HISS run on La-Ag-Zn compound LaAgZn2 (F-43m) finished: lowest Γ-point phonon frequency excluding acoustic modes (imaginary reported as negative) = 83.17 cm-1